{"formula": "amorphous In-Zn oxide (In:Zn = 2:1)", "case": "O atom (bonded to 3 In; 3.14 Å from the defect) at interstitial H (charge +1; as a hydroxyl; nearest metals Zn at 2.3 Å, Zn at 2.4 Å, In at 2.7 Å, Zn at 2.9 Å and In at 2.9 Å)", "xc": "r2SCAN", "remark": "such values missed their lab check; a learned potential made the glass", "¹⁷O quadrupole coupling constant (C_Q) [MHz]": 4.56, "electric field gradient asymmetry parameter": 0.68}